[r²SCAN+U shifted to the HSE06 gap] AsO4Ti (space group Cm, No. 8): onset of direct absorption at 1 per μm = 4.19 eV, theoretical onset above band gap = 0.08 eV, onset of direct absorption at 10 per μm = 4.35 eV, direct absorption at 589 nm = 0.00 per μm, efficiency of an ideal solar cell 0.5 μm thick by direct absorption = 0.0 %